DFT results

compound & space group & functional & E$_{f}$ [eV per atom] \\
\hline
YAgCu & I4mm & DFT (PBEsol) & -0.22 \\